First-principles data

triclinic tin niobium oxide Sn$_{7}$Nb$_{12}$O$_{44}$ (P$\bar{1}$, no. 2), ion: Cu, by: interstitial, directions: 1 by a search for hops corrected in HSE06 (with a learned potential, which alone relaxed some or all structures) => copper interstitial migration energy along the most favorable pathway (HSE06) 1.68 eV
rhombohedral scandium chromium vanadium oxide ScCrV$_{2}$O$_{6}$ (R3, no. 146), ion: Cu, by: interstitial, directions: 1 by HSE06 (on a learned potential's structures, which DFT didn't relax again where its forces were small, with any size correction from that potential's own relaxations, and in HSE06's lattice) => copper interstitial migration energy along the most favorable pathway (HSE06) 1.10 eV
β-chromium phosphate, ion: Cu, by: interstitial, directions: 1 by a search for hops corrected in HSE06 (with a learned potential, which alone relaxed some or all structures) => copper interstitial migration energy along the most favorable pathway (HSE06) 2.60 eV
triclinic calcium hafnium oxide CaHf$_{4}$O$_{9}$ (P$\bar{1}$, no. 2), ion: Cu, by: interstitial, directions: 1 by a search for hops corrected in HSE06 (with a learned potential, which alone relaxed some or all structures) (remark: here with no correction for the supercell's size) => copper interstitial migration energy along the most favorable pathway (HSE06) 1.41 eV
tetragonal ordered Ga$_{0.5}$Al$_{0.5}$N (I$\bar{4}$2d, no. 122), ion: Cu, by: interstitial, directions: 1 by a search for hops corrected in HSE06 (with a learned potential, which alone relaxed some or all structures) (remark: here with no correction for the supercell's size) => copper interstitial migration energy along the most favorable pathway (HSE06) 1.63 eV
MgHf(BO3)2 (R-3), ion: Cu, by: interstitial, directions: 1 by a search for hops corrected in HSE06 (with a learned potential, which alone relaxed some or all structures) => copper interstitial migration energy along the most favorable pathway (HSE06) 0.49 eV
orthorhombic CaCr$_{2}$O$_{4}$ (calcium chromite) (Cmcm, no. 63), ion: Cu, by: interstitial, directions: 1 by HSE06 (on a learned potential's structures, which DFT didn't relax again where its forces were small, with any size correction from that potential's own relaxations, and in HSE06's lattice) => copper interstitial migration energy along the most favorable pathway (HSE06) 2.08 eV
alpha-Al2O3 (R-3c) by a search for hops corrected in HSE06 (with a learned potential, which alone relaxed some or all structures) => copper interstitial migration energy along the most favorable pathway (HSE06) 1.85 eV
orthorhombic Ba$_{8}$Zr$_{3}$Sb$_{4}$O$_{24}$ (Cmmm, no. 65), ion: Cu, by: interstitial, directions: 1 by a search for hops corrected in HSE06 (with a learned potential, which alone relaxed some or all structures) => copper interstitial migration energy along the most favorable pathway (HSE06) 3.21 eV
monoclinic LaLuSi$_{2}$B$_{2}$O$_{10}$ (Pc, no. 7), ion: Cu, by: interstitial, directions: 1 by HSE06 (on a learned potential's structures, which DFT didn't relax again where its forces were small, with any size correction from that potential's own relaxations, and in HSE06's lattice) => copper interstitial migration energy along the most favorable pathway (HSE06) 3.66 eV
monoclinic vanadium sesquioxide, ion: Cu, by: interstitial, directions: 1 by HSE06 (on a learned potential's structures, which DFT didn't relax again where its forces were small, with any size correction from that potential's own relaxations, and in HSE06's lattice) => copper interstitial migration energy along the most favorable pathway (HSE06) 2.44 eV
NaSr2AsO4 (Pmn21), ion: Cu, by: interstitial, directions: 1 by HSE06 (on a learned potential's structures, which DFT didn't relax again where its forces were small, with any size correction from that potential's own relaxations, and in HSE06's lattice) (remark: here with no correction for the supercell's size) => copper interstitial migration energy along the most favorable pathway (HSE06) 0.99 eV
ScAlO3 (P63cm), ion: Cu, by: interstitial, directions: 1 by a search for hops corrected in HSE06 (with a learned potential, which alone relaxed some or all structures) (remark: here with no correction for the supercell's size) => copper interstitial migration energy along the most favorable pathway (HSE06) 0.74 eV
Fe8TiO14 (R3), ion: Cu, by: interstitial, directions: 1 by a search for hops corrected in HSE06 (with a learned potential, which alone relaxed some or all structures) (remark: here with no correction for the supercell's size) => copper interstitial migration energy along the most favorable pathway (HSE06) 3.67 eV
monoclinic lithium scandium titanium nitride Li$_{2}$Sc$_{3}$Ti$_{4}$N$_{9}$ (C2/m, no. 12), ion: Cu, by: interstitial, directions: 1 by HSE06 (on a learned potential's structures, which DFT didn't relax again where its forces were small, with any size correction from that potential's own relaxations, and in HSE06's lattice) (remark: here with no correction for the supercell's size) => copper interstitial migration energy along the most favorable pathway (HSE06) 3.08 eV
monoclinic Y$_{2}$GeO$_{5}$ (yttrium oxyorthogermanate) (C2/c, no. 15), ion: Cu, by: interstitial, directions: 1 by HSE06 (on a learned potential's structures, which DFT didn't relax again where its forces were small, with any size correction from that potential's own relaxations, and in HSE06's lattice) => copper interstitial migration energy along the most favorable pathway (HSE06) 0.72 eV
trigonal calcium yttrium oxide Ca$_{9}$Y$_{2}$O$_{12}$ (P$\bar{3}$m1, no. 164), ion: Cu, by: interstitial, directions: 1 by HSE06 (on a learned potential's structures, which DFT didn't relax again where its forces were small, with any size correction from that potential's own relaxations, and in HSE06's lattice) (remark: here with no correction for the supercell's size) => copper interstitial migration energy along the most favorable pathway (HSE06) 3.30 eV
rhombohedral lithium tantalum niobium oxide Li$_{2}$TaNbO$_{6}$ (R3, no. 146) by a search for hops corrected in HSE06 (with a learned potential, which alone relaxed some or all structures) => copper interstitial migration energy along the most favorable pathway (HSE06) 0.89 eV
cubic Y$_{3}$NiAl$_{3}$TiO$_{12}$ (Ia$\bar{3}$, no. 206), ion: Cu, by: interstitial, directions: 1 by a search for hops corrected in HSE06 (with a learned potential, which alone relaxed some or all structures) => copper interstitial migration energy along the most favorable pathway (HSE06) 0.95 eV
tetragonal MgAs$_{2}$O$_{6}$ (P4$_{2}$/mnm, no. 136), ion: Cu, by: interstitial, directions: 1 by HSE06 (on a learned potential's structures, which DFT didn't relax again where its forces were small, with any size correction from that potential's own relaxations, and in HSE06's lattice) (remark: here with no correction for the supercell's size) => copper interstitial migration energy along the most favorable pathway (HSE06) 0.89 eV
monoclinic vanadium oxide V$_{5}$O$_{6}$ (C2/m, no. 12), ion: Cu, by: interstitial, directions: 1 by HSE06 (on a learned potential's structures, which DFT didn't relax again where its forces were small, with any size correction from that potential's own relaxations, and in HSE06's lattice) => copper interstitial migration energy along the most favorable pathway (HSE06) 3.31 eV
cubic ordered Ga$_{0.75}$Al$_{0.25}$N (P$\bar{4}$3m, no. 215), ion: Cu, by: interstitial, directions: 1 by a search for hops corrected in HSE06 (with a learned potential, which alone relaxed some or all structures) => copper interstitial migration energy along the most favorable pathway (HSE06) 1.64 eV
tetragonal Cd$_{2}$Nb$_{2}$O$_{7}$ (cadmium pyroniobate) (I$\bar{4}$2d, no. 122), ion: Cu, by: interstitial, directions: 1 by a search for hops corrected in HSE06 (with a learned potential, which alone relaxed some or all structures) (remark: here with no correction for the supercell's size) => copper interstitial migration energy along the most favorable pathway (HSE06) 1.64 eV
tetragonal NaBaSnTaO$_{6}$ (P4$_{2}$/mmc, no. 131), ion: Cu, by: interstitial, directions: 1 by HSE06 (on a learned potential's structures, which DFT didn't relax again where its forces were small, with any size correction from that potential's own relaxations, and in HSE06's lattice) => copper interstitial migration energy along the most favorable pathway (HSE06) 3.62 eV
monoclinic Ca$_{2}$Mg$_{3}$H$_{2}$Si$_{2}$O$_{8}$ (P2$_{1}$/c, no. 14), ion: Cu, by: interstitial, directions: 1 by a search for hops corrected in HSE06 (with a learned potential, which alone relaxed some or all structures) => copper interstitial migration energy along the most favorable pathway (HSE06) 1.62 eV
cubic Ga$_{2}$O$_{3}$ (gallium oxide) (Ia$\bar{3}$, no. 206), ion: Cu, by: interstitial, directions: 1 by HSE06 (on a learned potential's structures, which DFT didn't relax again where its forces were small, with any size correction from that potential's own relaxations, and in HSE06's lattice) (remark: here with no correction for the supercell's size) => copper interstitial migration energy along the most favorable pathway (HSE06) 1.19 eV
moissanite-6H (silicon carbide), ion: Cu, by: interstitial, directions: 1 by a search for hops corrected in HSE06 (with a learned potential, which alone relaxed some or all structures) => copper interstitial migration energy along the most favorable pathway (HSE06) 1.63 eV
cubic terbium nickel oxide Tb$_{2}$Ni$_{2}$O$_{7}$ (Fd$\bar{3}$m, no. 227), ion: Cu, by: interstitial, directions: 1 by a search for hops corrected in HSE06 (with a learned potential, which alone relaxed some or all structures) (remark: here with no correction for the supercell's size) => copper interstitial migration energy along the most favorable pathway (HSE06) 2.36 eV
InMoO4 (Cmmm) by a search for hops corrected in HSE06 (with a learned potential, which alone relaxed some or all structures) => copper interstitial migration energy along the most favorable pathway (HSE06) 0.33 eV
monoclinic Mn$_{3}$(AsO$_{4}$)$_{2}$ (manganese(II) arsenate) (P2$_{1}$/c, no. 14) by HSE06 (on a learned potential's structures, which DFT didn't relax again where its forces were small, with any size correction from that potential's own relaxations, and in HSE06's lattice) (remark: here with no correction for the supercell's size) => copper interstitial migration energy along the most favorable pathway (HSE06) 1.14 eV
Pt2In2O7 (Fd-3m), ion: Cu, by: interstitial, directions: 1 by a search for hops corrected in HSE06 (with a learned potential, which alone relaxed some or all structures) => copper interstitial migration energy along the most favorable pathway (HSE06) 1.97 eV
AlRhO3 (R-3), ion: Cu, by: interstitial, directions: 1 by a search for hops corrected in HSE06 (with a learned potential, which alone relaxed some or all structures) => copper interstitial migration energy along the most favorable pathway (HSE06) 2.37 eV